Calculated properties

Q: What does r2SCAN+rVV10 give for Ba4AuI2Br [P2/m]?
A: The field gradient Vzz (Au) is -3.25 ×10²¹ V/m², the field gradient's asymmetry (Au) is 0.95, the quadrupole coupling size (Au) is 43.0 MHz and the highest NQR line (Au) is 24.5 MHz.

Q: What does r²SCAN give for C40 TaSi2 [P6222]?
A: The rms displacement along one axis at 0 K (Ta) is 0.025 Å and the rms displacement along one axis at 0 K (Si) is 0.046 Å.

Q: What does r2SCAN+SOC give for MnThI6 [P-31m]?
A: The orbital moments (spins along [1 0 −3], Mn) is 0.030 μB and the orbital moments (spins along [301], Mn) is 0.029 μB.

Task: estimate the r2SCAN+SOC result for mobile holes (h⁺) in BaSi2O5 [C2/c] (remark: The holes are so heavy that they may hop rather than move in bands, which the calculation assumes).
Answer: Seebeck coefficient at 300 K (doping 1e+21 per cm³) 115 μV/K

Q: What does r2SCAN+rVV10 with HSE06 band edges give for a Nb-on-Ti substitution in ilmenite-type TiSnO3 (in the growth that favours it most)?
A: The formation energy with Fermi level in mid gap is 0.59 eV.

Task: estimate the r2SCAN+rVV10 with HSE06 band edges result for monoclinic BiScO3(010) covered by monoclinic MgGeO3(010).
Answer: valence offset (film less substrate) -0.25 eV and conduction offset (film less substrate) 0.82 eV

Task: estimate the r2SCAN shifted to the HSE06 gap result for LaIrSbO6 [P312].
Answer: direct absorption at 589 nm 17 per μm

Task: estimate the r²SCAN result for Au-197 Mossbauer data on LaAu2Ge [P6_3/mmc].
Answer: quadrupole splitting (Au) 0.32 mm/s, field gradient Vzz (Au) 3.06 ×10²¹ V/m² and field gradient's asymmetry (Au) 0.00